Calculations on InSiWOx glass (In:Si:W = 52:28:20) with r²SCAN with HSE06's shift (remark: a learned potential made the glass) yield a calculated optical band gap E_g from the Tauc plot of 3.91 eV and a n at 633 nm of 1.885. Calculations on SiKPOx glass (Si:K:P = 59:30:11) with r²SCAN with HSE06's shift (remark: a learned potential made the glass) yield a calculated optical band gap E_g from the Tauc plot of 6.43 eV and a n at 633 nm of 1.467. Calculations on Ge–P–Te–Se glass (11 at.% Ge, 15 at.% P, 39 at.% Te and 35 at.% Se) with r²SCAN with HSE06's shift (remark: a learned potential made the glass; this method failed a lab check: Tauc gap, between like materials) yield a calculated optical band gap E_g from the Tauc plot of 0.927 eV. With r²SCAN with HSE06's shift, we obtain for Si-Al-O-N glass (cation ratio Si:Al = 91:9, N/(N+O) = 0.9) (remark: a learned potential made the glass) a calculated optical band gap E_g from the Tauc plot of 4.67 eV and a n at 633 nm of 2.010. With r²SCAN with HSE06's shift, we obtain for Ge–As–Se glass (37 at.% Ge, 6 at.% As and 57 at.% Se) (remark: a learned potential made the glass; this method failed a lab check: Tauc gap, between like materials) a calculated optical band gap E_g from the Tauc plot of 1.30 eV. With r²SCAN with HSE06's shift, we obtain for Ag–Ge–Te–Se glass (7 at.% Ag, 26 at.% Ge, 43 at.% Te and 24 at.% Se) (remark: a learned potential made the glass; this method failed a lab check: Tauc gap, between like materials) a calculated optical band gap E_g from the Tauc plot of 0.451 eV. With r²SCAN with HSE06's shift, we obtain for In–Ge–Si–Se glass (11 at.% In, 25 at.% Ge, 5 at.% Si and 59 at.% Se) (remark: a learned potential made the glass; this method failed a lab check: Tauc gap, between like materials) a calculated optical band gap E_g from the Tauc plot of 1.45 eV. With r²SCAN with HSE06's shift, we obtain for amorphous Si54Al24Y22 oxynitride with 5% N (remark: a learned potential made the glass) a calculated optical band gap E_g from the Tauc plot of 6.23 eV and a n at 633 nm of 1.651. Calculations on Hf-Lu-Al-O-N glass (cation ratio Hf:Lu:Al = 83:12:5, N/(N+O) = 0.5) with r²SCAN with HSE06's shift (remark: a learned potential made the glass) yield a calculated optical band gap E_g from the Tauc plot of 3.41 eV and a n at 633 nm of 2.425. Calculations on In–Ge–As–Se glass (20 at.% In, 25 at.% Ge, 6 at.% As and 49 at.% Se) with r²SCAN with HSE06's shift (remark: a learned potential made the glass; this method failed a lab check: Tauc gap, between like materials) yield a calculated optical band gap E_g from the Tauc plot of 0.959 eV. Calculations on HfNbOx glass (Hf:Nb = 50:50) with r²SCAN with HSE06's shift (remark: a learned potential made the glass) yield a calculated optical band gap E_g from the Tauc plot of 4.20 eV and a n at 633 nm of 2.123. With r²SCAN with HSE06's shift, we obtain for SiKPOx glass (Si:K:P = 57:30:13) (remark: a learned potential made the glass) a calculated optical band gap E_g from the Tauc plot of 6.54 eV and a n at 633 nm of 1.478.